DFT results

Experimentally, unstrained SiO2 (amorphous, vitreous silica) has a static permittivity of 3.8 (293 K). PBEsol gives silicon(IV) oxide (Ibam, #72) (-2.4% [100] uniaxial strain) a static dielectric constant of 4.6. vdW-DF2 gives KSrP (F-43m, #216) a mean electron effective mass of 0.22 m_e. r²SCAN predicts that BeZnS2 (P-4m2, #115) (-1.5% [001] uniaxial strain) has a lattice constant a of 3.628 Å, a lattice constant c of 5.108 Å, a density of 3.420 g/cm³, a mean distance to the nearest neighbour of 2.181 Å, a shortest distance from Be to its first shell of neighbours of 2.141 Å and a longest distance from Be to its first shell of neighbours of 2.141 Å. PBEsol gives LiInTe2 (P-3m1) (+0.75% uniaxial strain along [11-20]) an energy relative to the unstrained cell of 0.228 meV/atom and a uniaxial stress, positive in tension of 0.367 GPa. rVV10 gives AlSbSe3 (C2/m) a mean distance from the Sb site to its 3 nearest neighbours of 2.646 Å. LAK predicts that calcium silicon nitride (Cmce, #64) (remark: doubtful: it includes the strain energy of another functional's geometry) has a formation energy of -1.35 eV/atom. HSE06+D3(BJ) gives HfVI6 (C2/m, #12) a net magnetic moment of 0.00 μB/atom. rVV10 predicts that iodine(III) chloride (P-1, #2) (at 6 GPa) has a lowest optical phonon at the zone centre (negative if imaginary) of 60.77 cm⁻¹. PET-MAD-S 1.6 (machine-learned potential) predicts that ScAlPAs (R3m, #160) (under biaxial strain of +1% in the (11-20) plane, other dimensions fixed) has an energy relative to the unstrained cell of 2.371 meV/atom and a mean in-plane stress, positive in tension of 1.541 GPa. PBEsol predicts that AlPd2 (I4/mmm, #139) (same cell size and shape as AlAu2) has a calculated band gap of 0.00 eV. BEEF-vdW predicts that Pb4GeCSn2 (R3m, #160) has a formation energy of 0.58 eV/atom. PET-OMAD-S (machine-learned potential) predicts that ordered Hf0.5Zr1.5Pd (P4mm, #99) has a formation energy of -0.51 eV/atom.